First-principles data

Compound	Symmetry	Functional	Result
TlHf2S4	No. 62	r²SCAN	calculated density 7.45 g/cc; decomposition energy (negative if stable) 67 meV/atom; E_coh 5.29 eV/atom; DOS at the Fermi level 0.41 per eV per atom
Na4Li5Mg6GaSb8O32	No. 82	r²SCAN	calculated density 4.66 g/cc; decomposition energy (negative if stable) 52 meV/atom; E_coh 4.49 eV/atom